DFT results

With rev-vdW-DF2//r²SCAN+rVV10, we obtain for the etch step (*N)3Si(OH) + H2O(g) → (*N)2Si(OH)2 + *NH (H2O breaking the Si-N back bond) on a-Si₃N₄ with 4.3 NH₂/nm² and 4.3 NH/nm² (Si center, neighbors before reaction O (1.65 Å), N (1.74 Å), N (1.75 Å) and N (1.77 Å), scission of the 1.77 Å bond, 1.16 nm² cell) (remark: not checked against measurements; its edge-sharing tetrahedra may be unusually reactive; one patch of a glass that a learned potential made; one site of one small amorphous model; the surface is metastable, as it has a lower form) an energy of the product state with respect to the non-interacting reactants of 0.64 eV.

With optB88-vdW//rev-vdW-DF2, we obtain for the CH₃CH(CH₃)NH* → CH₃CH(CH₃)N* + H* step on a θ-CuAl₂(101) slab with mixed Al/Cu termination (remark: not checked against measurements) a ΔE_rxn (species adsorbed separately) of -0.07 eV.

Calculations on the reaction W-O + H2 → W-H + H-O of one molecule with one W-O bond in WO₃ (amorphous) (at one 1.7 Å bond picked for a low product, with the attacked W bonded to 4 O, and the leaving O to 1 W) with r²SCAN+rVV10 (remark: this method missed its lab check on reaction energies; a learned potential made the glass; other bonds change too; its cells are open ones, with large voids; the search is unsure in glasses with a metal; reducing the cations instead may be far more favourable; the attacked bond doesn't fully break) yield a product-state energy with the free molecule plus empty glass as the zero of energy (negative = more stable) of -0.21 eV.

With r²SCAN+rVV10//rev-vdW-DF2, we obtain for the reaction AlH(EtCp)* → AlH* + (EtCp)* on Al-terminated NiAl(100) (remark: this method puts whole depositions too far uphill; an adsorbate's ring lies on the surface, and has nearly left its metal) a ΔE_rxn (species adsorbed separately) of -0.80 eV.

Calculations on the reaction cyclo[CH(SiH2)CHCHCHCH]* → (Cp)* + SiH2* on Co/Si-terminated CoSi2(110) with rev-vdW-DF2 (remark: not checked against measurements) yield a ΔE_rxn (species adsorbed separately) of -0.01 eV.

Calculations on the reaction SiCl3* → SiCl2* + Cl* (decomposition of an adsorbed fragment; the group's Cl moves to a surface Ge atom that is two bonds from its site, and its Si atom bonds to a surface Ge atom that is two bonds from its site) at the two atoms of one dimer (Ge-SiCl3 and Ge-Cl) on otherwise clean germanium (001)-(2×1) surface (2.56 nm² surface cell) with rev-vdW-DF2//r²SCAN+rVV10 (remark: not checked against measurements) yield a reaction energy for forming the product at the most favorable site found of 0.11 eV.

Calculations on the reaction RhCl* → Rh* + Cl* on Rh(100) with rev-vdW-DF2 (remark: this method puts whole depositions too far uphill) yield a ΔE_rxn (species adsorbed separately) of -0.23 eV.

With r²SCAN+rVV10//rev-vdW-DF2, we obtain for the reaction Al(Me-amd)Cl2* → AlCl2* + Me-amd* on Al-terminated Ni2Al3(10-11) (Me-amd: N,N'-dimethylacetamidinate) (remark: this method puts whole depositions too far uphill) a ΔE_rxn (species adsorbed separately) of 0.36 eV.

Calculations on SiClCH₃* → SiCH₃* + Cl* on the Mo/Si-terminated (110) surface of tetragonal MoSi₂ with optB88-vdW//rev-vdW-DF2 (remark: not checked against measurements) yield a ΔE_rxn (species adsorbed separately) of -0.32 eV.

Calculations on the reaction BCl* → B* + Cl* (decomposition of an adsorbed fragment; the group's Cl moves to a surface Ge atom that is two bonds from its site) bridging the two atoms of one dimer (Ge and Ge) on otherwise clean Si(001)-2×1, with its top layer of Ge (2.36 nm² cell) with HSE06-D3(BJ)//r²SCAN+rVV10 (remark: not checked against measurements; the reference surface isn't in its lowest form) yield a reaction energy (to the product, at the best site found) of 0.15 eV.

With RPBE//rev-vdW-DF2, we obtain for SiHCl* dissociation to SiH* and Cl* on C54-phase TiSi₂(131) with mixed Si/Ti termination (indexed with a < b < c) (remark: not checked against measurements) a ΔE_rxn (species adsorbed separately) of -0.66 eV.

Calculations on the reaction Si-CH3 + HBr → Si-Br + CH4 of one molecule with one Si-CH3 bond in organosilicate glass (SiCOH) in porous form (methyl:Si = 2:3, cell formula Si₂₇C₁₈O₄₅H₅₄) (minimum over the sampled bonds of this type) with r²SCAN on r²SCAN+rVV10 geometries (remark: the same calculation in r2SCAN+rVV10 missed its lab check on reaction energies; the glass is a bond-switching model) yield an energy change on reaction (starting from the free gas and the empty glass, by-product lost to the gas phase, negative if energetically favoured) of -1.04 eV.

Calculations on the elementary step HCOOH* → HCO* + OH* over Ru(0001) in the presence of 2.9 preadsorbed CH₂CHCH₂ species per nm² (surface cell area 1.02 nm²) with rev-vdW-DF2 (remark: not checked against measurements; an adsorbed state may be short-lived) yield a ΔE_rxn (species adsorbed separately) of -0.58 eV.

With rev-vdW-DF2, we obtain for the reaction Co(EtCp)2* + O* → Co(cyclo[C(CHCH3)CHCHCHCH])(EtCp)* + OH* on Co(0001) (remark: this method puts whole depositions too far uphill; an adsorbate's ring lies on the surface, and has nearly left its metal) a ΔE_rxn (species adsorbed separately) of -0.64 eV.

With rev-vdW-DF2, we obtain for the reaction Ir(MeCp)(cod)* + H* → Ir(cod)* + MeCpH* on Ir(100) (MeCpH: 1-methylcyclopentadiene, cod: 1,5-cyclooctadiene) (remark: this method puts whole depositions too far uphill) a ΔE_rxn (species adsorbed separately) of -3.34 eV.

With RPBE//rev-vdW-DF2, we obtain for AlH(CH₃)₂* → AlH(CH₃)* + CH₃* on Ru-precovered, Al-terminated RuAl(100) (22.3 Ru/nm²) (surface cell area 1.07 nm²) (remark: this method puts whole depositions too far uphill; a bond is so stretched that an adsorbate may be little more than its pieces; the program warned about an electronic state; an adsorbed state may be short-lived; it may split as it lands; the surface itself rearranges; the layer rearranges into a lower form than its reference; the layer has a lower arrangement that the search missed; the layer is metastable) a ΔE_rxn (species adsorbed separately) of -0.48 eV.